Simulation summary

Calculations on a F-on-O substitution in La₃InO₆ in Cmc2₁ (Wyckoff position 8b at (0.16, 0.01, 0.27), most favourable chemical potential limit for the defect) with r²SCAN with HSE06 band edges (remark: further charges may be stable) yield an energy of defect formation with the Fermi level at the gap centre of -0.42 eV.